When an adlayer of AlCl on Al/Ni-terminated NiAl(110) (0.94 nm² cell) is calculated with optB88-vdW//rev-vdW-DF2 (remark: not checked against measurements; a forced packing, past saturation), the mean adsorption energy (per adsorbate, negative for favorable adsorption) at a surface density of 12.8 nm⁻² is -1.36 eV.

When NH3 adsorbed on Ir(211) (1.09 nm² of surface per periodic cell) is calculated with rev-vdW-DF2, the mean adsorption energy (per adsorbate, negative for favorable adsorption) at a surface density of 0.9 nm⁻² is -1.46 eV, the mean adsorption energy (per adsorbate, negative for favorable adsorption) at a surface density of 3.7 nm⁻² is -1.17 eV, the mean adsorption energy (per adsorbate, negative for favorable adsorption) at a surface density of 5.5 nm⁻² is -0.98 eV and the mean adsorption energy (per adsorbate, negative for favorable adsorption) at a surface density of 7.3 nm⁻² is -0.79 eV.